Simulation summary

According to ωB97M-V/SMD//B3LYP-D4, the first transition state in the aqueous oxidation of the Si-Si bond of SiF-Si at a corner of a ten-atom cage cut from silicon and capped with H, as on a (111) face (a cluster model of silicon) by HO2⁻ (3 further explicit waters, etchant at 1 mol/L, multistep oxidation; at this point: Si-O forms and H transfer) has a Si–Si(leaving group) Wiberg bond index of 0.95, a charge of the central Si in Knizia's intrinsic atomic orbital scheme of 0.65 e, an IAO-derived partial atomic charge on the Si being displaced of 0.21 e and a Wiberg bond order of the Si–O bond being formed of 0.20. At the r²SCAN-D4//ωB97X-D3(BJ) level, the gas-phase dissociative electron attachment e⁻ + TeEtF → TeEt + F⁻ (remark: not checked against measurements) shows a 0 K thermochemical limit for the reaction of 0.27 eV. At the ωB97M-V//r²SCAN+rVV10 with a CCSD(T) cluster correction level, the reaction BH3(g) + H* → BH2* + H2(g) (exchange with a surface group; the two bonds swap partners) at a surface Si atom that is rebonded to a step on hydrogen-passivated silicon (001) 2×1 surface having SB steps with rebonded edge atoms (4.73 nm² cell) (remark: not checked against measurements; a higher saddle may lie on the way; the saddle covers only a later part of the step) shows a transition-state energy relative to the adsorbed state of 0.58 eV and a ΔE‡ measured from the infinitely separated reactants of -0.01 eV. At the ωB97M-V/C-PCM//B3LYP-D4 level, the aqueous cleavage of the Zn-O bond of Zn(OH)(H2O)2-OZn(OH)(H2O)2 (a cluster model of an oxide of In, Ga, Zn or Sn, such as IGZO or ITO) by Cl⁻ (3 further explicit waters, etchant at 1 mol/L, an alternative to the lowest path found, a path on which the metal first binds the new group) (remark: this method missed its lab check; rough, as a constrained structure stands in for a saddle; the metal has fewer neighbors than in many solids, so may react far more easily than its film; the metal may hold too few waters; ωB97M-V's barriers on metals are below measured ones; forms with a further bridge, which can be much lower, were left out) shows a maximum Gibbs energy rise from the reactants or any minimum to a later transition state at 25 °C of 50.6 kJ/mol.